Calculated properties

## amorphous HfO2 with 6.7 OH per nm², tris(methylcyclopentadienyl)yttrium adsorbed on a full inhibitor layer of (dimethylamino)trimethylsilane (bound by SiMe3(NMe2) + H* → SiC3H9* + C2H7N; 2.5 per nm²), less one molecule per cell,, 1.19 nm² cell
r²SCAN+rVV10 results
remark: not checked against measurements; one patch of a glass that a learned potential made
energy change on adsorption of the intact molecule (negative if bound): -1.09 eV